[r2SCAN+U] MnLaBaO₄ [Pnma]: manganese 3d occupation number per atom = 5.0, barycentre of the filled part of the Mn 3d band referenced to the valence band edge Ev = -3.57 eV, oxygen 2p occupation number per atom = 5.0, barycentre of the filled part of the O 2p band referenced to the valence band edge Ev = -2.51 eV
[r2SCAN+rVV10] C₁₇H₁₅ClO₃S [P-1]: carbon 2p occupation number per atom = 2.8, barycentre of the filled part of the C 2p band referenced to the valence band edge Ev = -4.72 eV, hydrogen 1s occupation number per atom = 0.7, barycentre of the filled part of the H 1s band referenced to the valence band edge Ev = -5.21 eV, oxygen 2p occupation number per atom = 4.6, barycentre of the filled part of the O 2p band referenced to the valence band edge Ev = -4.07 eV
[r2SCAN+rVV10] Ca2In4Bi3 [C2/m]: indium 5s occupation number per atom = 1.4, occupied In 5s band centre relative to EF = -4.98 eV, indium 5p occupation number per atom = 2.0, bismuth 6s occupation number per atom = 1.8, occupied Bi 6s band centre relative to EF = -10.85 eV, bismuth 6p occupation number per atom = 3.5
[r2SCAN+rVV10] SnIn₄Se₇ [Pmn2₁]: indium 5s occupation number per atom = 1.0, barycentre of the filled part of the In 5s band referenced to the valence band edge Ev = -5.98 eV, indium 5p occupation number per atom = 1.6, tin 5s occupation number per atom = 1.9, barycentre of the filled part of the Sn 5s band referenced to the valence band edge Ev = -5.48 eV, tin 5p occupation number per atom = 1.7